{"compound": "hexagonal lanthanum oxide", "system": "carriers: electrons", "method": "PBEsol, with HSE06's band energies", "μn from full matrix elements, maximum over axes [cm²/Vs]": 15, "in-plane (basal) mobility of electrons in a uniaxial crystal [cm²/Vs]": 13, "μe ∥ c in a uniaxial crystal [cm²/Vs]": 15, "μ(m*_DOS/m0)^(3/2) for electrons [cm²/Vs]": 37, "electron transport relaxation time τe [fs]": 10, "abs(S) at ne = 10¹⁸ cm⁻³ (same model) [uV/K]": 530}
{"compound": "SiBCP", "space_group": "P3m1, trigonal", "system": "carriers: electrons", "method": "PBEsol, with HSE06's band energies", "μn from full matrix elements, maximum over axes [cm²/Vs]": 2000, "in-plane (basal) mobility of electrons in a uniaxial crystal [cm²/Vs]": 1100, "mobility of electrons parallel to the crystallographic c axis [cm²/Vs]": 2000, "μ(m*_DOS/m0)^(3/2) for electrons [cm²/Vs]": 610, "electron transport relaxation time τe [fs]": 280, "abs(S) at ne = 10¹⁸ cm⁻³ (same model) [uV/K]": 360}
{"compound": "BeP2", "space_group": "Pna21", "system": "carriers: electrons", "method": "PBEsol, with HSE06's band energies", "μn from full matrix elements, maximum over axes [cm²/Vs]": 700, "μ(m*_DOS/m0)^(3/2) for electrons [cm²/Vs]": 700, "electron transport relaxation time τe [fs]": 150, "abs(S) at ne = 10¹⁸ cm⁻³ (same model) [uV/K]": 430, "acoustic phonon contribution to electron resistivity (to the nearest 5%) [%]": 5, "m*_DOS (electrons, HSE06 bands) [mₑ]": 1.11}
{"compound": "alpha-gallium oxyhydroxide", "space_group": "Pnma, orthorhombic", "system": "carriers: electrons", "method": "PBEsol, with HSE06's band energies", "μn from full matrix elements, maximum over axes [cm²/Vs]": 240, "μ(m*_DOS/m0)^(3/2) for electrons [cm²/Vs]": 40, "electron transport relaxation time τe [fs]": 41, "abs(S) at ne = 10¹⁸ cm⁻³ (same model) [uV/K]": 290, "acoustic phonon contribution to electron resistivity (to the nearest 5%) [%]": 15, "m*_DOS (electrons, HSE06 bands) [mₑ]": 0.32}
{"compound": "PdO2", "space_group": "Fd-3m", "system": "carriers: electrons", "method": "PBEsol, with HSE06's band energies", "μn from full matrix elements, maximum over axes [cm²/Vs]": 65, "μ(m*_DOS/m0)^(3/2) for electrons [cm²/Vs]": 420, "electron transport relaxation time τe [fs]": 41, "abs(S) at ne = 10¹⁸ cm⁻³ (same model) [uV/K]": 580, "acoustic phonon contribution to electron resistivity (to the nearest 5%) [%]": 10, "m*_DOS (electrons, HSE06 bands) [mₑ]": 3.46}
{"compound": "Be2Si2C3", "space_group": "I-4m2", "system": "carriers: electrons", "method": "PBEsol, with HSE06's band energies", "μn from full matrix elements, maximum over axes [cm²/Vs]": 1900, "in-plane (basal) mobility of electrons in a uniaxial crystal [cm²/Vs]": 1600, "mobility of electrons parallel to the crystallographic c axis [cm²/Vs]": 1900, "μ(m*_DOS/m0)^(3/2) for electrons [cm²/Vs]": 630, "electron transport relaxation time τe [fs]": 290, "abs(S) at ne = 10¹⁸ cm⁻³ (same model) [uV/K]": 360}
{"compound": "BiSmO3", "space_group": "R-3, rhombohedral", "system": "carriers: electrons", "method": "PBEsol, with HSE06's band energies", "μn from full matrix elements, maximum over axes [cm²/Vs]": 72, "in-plane (basal) mobility of electrons in a uniaxial crystal [cm²/Vs]": 30, "mobility of electrons parallel to the crystallographic c axis [cm²/Vs]": 72, "μ(m*_DOS/m0)^(3/2) for electrons [cm²/Vs]": 28, "electron transport relaxation time τe [fs]": 16, "abs(S) at ne = 10¹⁸ cm⁻³ (same model) [uV/K]": 410}
{"compound": "HoNaSe2", "space_group": "R-3m, rhombohedral", "system": "carriers: electrons", "method": "PBEsol, with HSE06's band energies", "μn from full matrix elements, maximum over axes [cm²/Vs]": 55, "in-plane (basal) mobility of electrons in a uniaxial crystal [cm²/Vs]": 55, "mobility of electrons parallel to the crystallographic c axis [cm²/Vs]": 43, "μ(m*_DOS/m0)^(3/2) for electrons [cm²/Vs]": 70, "electron transport relaxation time τe [fs]": 14, "abs(S) at ne = 10¹⁸ cm⁻³ (same model) [uV/K]": 490}
{"compound": "Zn2AsN3", "space_group": "Cmc2_1, orthorhombic", "system": "carriers: electrons", "method": "PBEsol, with HSE06's band energies", "μn from full matrix elements, maximum over axes [cm²/Vs]": 860, "μ(m*_DOS/m0)^(3/2) for electrons [cm²/Vs]": 86, "electron transport relaxation time τe [fs]": 100, "abs(S) at ne = 10¹⁸ cm⁻³ (same model) [uV/K]": 260, "acoustic phonon contribution to electron resistivity (to the nearest 5%) [%]": 5, "m*_DOS (electrons, HSE06 bands) [mₑ]": 0.23}
{"compound": "ordered Ge0.25Si0.75C", "space_group": "P-4m2, tetragonal", "system": "carriers: electrons", "method": "PBEsol, with HSE06's band energies", "μn from full matrix elements, maximum over axes [cm²/Vs]": 2500, "in-plane (basal) mobility of electrons in a uniaxial crystal [cm²/Vs]": 1400, "mobility of electrons parallel to the crystallographic c axis [cm²/Vs]": 2500, "μ(m*_DOS/m0)^(3/2) for electrons [cm²/Vs]": 580, "electron transport relaxation time τe [fs]": 320, "abs(S) at ne = 10¹⁸ cm⁻³ (same model) [uV/K]": 360}
{"compound": "silicon ditelluride", "space_group": "I-42d, tetragonal", "system": "carriers: electrons", "method": "PBEsol, with HSE06's band energies", "μn from full matrix elements, maximum over axes [cm²/Vs]": 74, "in-plane (basal) mobility of electrons in a uniaxial crystal [cm²/Vs]": 59, "μe ∥ c in a uniaxial crystal [cm²/Vs]": 74, "μ(m*_DOS/m0)^(3/2) for electrons [cm²/Vs]": 49, "electron transport relaxation time τe [fs]": 22, "abs(S) at ne = 10¹⁸ cm⁻³ (same model) [uV/K]": 430}
{"compound": "ZnCdPrKS4", "space_group": "P3m1, trigonal", "system": "carriers: electrons", "method": "PBEsol, with HSE06's band energies", "μn from full matrix elements, maximum over axes [cm²/Vs]": 45, "in-plane (basal) mobility of electrons in a uniaxial crystal [cm²/Vs]": 45, "μ(m*_DOS/m0)^(3/2) for electrons [cm²/Vs]": 25, "electron transport relaxation time τe [fs]": 12, "abs(S) at ne = 10¹⁸ cm⁻³ (same model) [uV/K]": 460, "m*_DOS (electrons, HSE06 bands) [mₑ]": 0.77}
{"compound": "AlSi2P", "space_group": "R3m, rhombohedral", "system": "carriers: electrons", "method": "PBEsol, with HSE06's band energies", "remark": "not converged", "μn from full matrix elements, maximum over axes [cm²/Vs]": 830, "in-plane (basal) mobility of electrons in a uniaxial crystal [cm²/Vs]": 510, "μe ∥ c in a uniaxial crystal [cm²/Vs]": 830, "μ(m*_DOS/m0)^(3/2) for electrons [cm²/Vs]": 750, "electron transport relaxation time τe [fs]": 120}
{"compound": "cubic gallium arsenide", "system": "carriers: both", "method": "PBEsol, with HSE06's band energies", "μn from full matrix elements, maximum over axes [cm²/Vs]": 15000, "μ(m*_DOS/m0)^(3/2) for electrons [cm²/Vs]": 220, "electron transport relaxation time τe [fs]": 550, "abs(S) at ne = 10¹⁸ cm⁻³ (same model) [uV/K]": 120, "acoustic phonon contribution to electron resistivity (to the nearest 5%) [%]": 15, "m*_DOS (electrons, HSE06 bands) [mₑ]": 0.06}
{"compound": "Al2BeC2", "space_group": "I-42d, tetragonal", "system": "carriers: electrons", "method": "PBEsol, with HSE06's band energies", "μn from full matrix elements, maximum over axes [cm²/Vs]": 2000, "in-plane (basal) mobility of electrons in a uniaxial crystal [cm²/Vs]": 2000, "μe ∥ c in a uniaxial crystal [cm²/Vs]": 1100, "μ(m*_DOS/m0)^(3/2) for electrons [cm²/Vs]": 260, "electron transport relaxation time τe [fs]": 270, "abs(S) at ne = 10¹⁸ cm⁻³ (same model) [uV/K]": 300}
{"compound": "MgSb", "space_group": "Pbca, orthorhombic", "system": "carriers: electrons", "method": "PBEsol, with HSE06's band energies", "μn from full matrix elements, maximum over axes [cm²/Vs]": 170, "μ(m*_DOS/m0)^(3/2) for electrons [cm²/Vs]": 210, "electron transport relaxation time τe [fs]": 26, "abs(S) at ne = 10¹⁸ cm⁻³ (same model) [uV/K]": 490, "acoustic phonon contribution to electron resistivity (to the nearest 5%) [%]": 5, "m*_DOS (electrons, HSE06 bands) [mₑ]": 1.35}